Simulation summary

[r2SCAN+D3(BJ)] Pd2SeS3 (No. 164): ΔEf = -0.3 eV/atom
[r2SCAN+D3(BJ)] ZrSHCl (No. 160), +2.4% uniaxial strain parallel to [1-100]: strain averaged over the two transverse directions = -0.472 %
[rSCAN] Mo3S5Te (No. 157), at the lattice parameters of Hf3S5Te (remark: doubtful: a control may not isolate what it is meant to, or may not be quite as described): density of states within about 0.2 eV of the Fermi energy = 0.594 states/eV per atom
[r2SCAN+D3(BJ)] Ga2TeSe (No. 187): ΔEf = -0.5 eV/atom
[HSE12s] Co3InN (Pm-3m): magnetization M = 0.7 μB per atom
[HSE06 hybrid DFT] strontium copper iron boride SrCuFeB2 (No. 119) (remark: doubtful): ΔEf = 0.2 eV/atom
[B3LYP] InAl2NP2 (No. 119): computed E_gap = 1.5 eV
[r2SCAN meta-GGA] Ba2AuO2Br (R-3m): CBM effective mass = 0.65 mₑ